Simulation summary

| compound | symmetry | functional | result | measured |
|---|---|---|---|---|
| β-Cl₆Li₂Zr | - | r2SCAN | high-frequency dielectric constant 3.15 | - |
| FO₄RbS | #2 | r2SCAN | high-frequency dielectric constant 2.35 | - |
| Al₂O₃ | #60 | PBEsol | high-frequency dielectric constant 3.44; min ω_opt(Γ) 204 1/cm; frequency of the highest optical mode at the Γ point (LO–TO splitting included) 871 1/cm; average frequency ω_avg of the polar lattice vibrations 398 1/cm | Al2O3 (phase not stated): electronic permittivity = 3.13 (square of refractive index) |
| MgHF | Cmmm | HSE06 | high-frequency dielectric constant 2.47; min ω_opt(Γ) 115 1/cm; frequency of the highest optical mode at the Γ point (LO–TO splitting included) 1449 1/cm | - |
| CsLiSe₃Ti | #36 | r2SCAN | high-frequency dielectric constant 6.75 | - |
| RbScO2 | P63/mmc | r2SCAN | high-frequency dielectric constant 3.76; minimum optical vibrational frequency 70 1/cm; frequency of the highest optical mode at the Γ point (LO–TO splitting included) 601 1/cm; largest principal refractive index 1.98; largest principal Born effective charge of Sc 4.22 e | - |
| BiO₆RbTi₂ | #38 | r2SCAN | high-frequency dielectric constant 4.83; min ω_opt(Γ) 72 1/cm; frequency of the highest optical mode at the Γ point (LO–TO splitting included) 898 1/cm | - |
| Cs₂STe₂ | #4 | r2SCAN | high-frequency dielectric constant 5.64 | - |
| GeO₈Zr₃ | #215 | r2SCAN | high-frequency dielectric constant 4.84; min ω_opt(Γ) 146 1/cm; frequency of the highest optical mode at the Γ point (LO–TO splitting included) 773 1/cm | - |
| GaLaO₄Zn | #82 | r2SCAN | high-frequency dielectric constant 3.91; min ω_opt(Γ) 135 1/cm; frequency of the highest optical mode at the Γ point (LO–TO splitting included) 704 1/cm; average frequency ω_avg of the polar lattice vibrations 174 1/cm | - |
| Bi₂MoO₈Ti | #5 | HSE06 | high-frequency dielectric constant 5.77; min ω_opt(Γ) -47 1/cm; frequency of the highest optical mode at the Γ point (LO–TO splitting included) 886 1/cm | - |
| KCu3S2 | C2/m | r2SCAN | high-frequency dielectric constant 7.18; min ω_opt(Γ) 50 1/cm; frequency of the highest optical mode at the Γ point (LO–TO splitting included) 325 1/cm | - |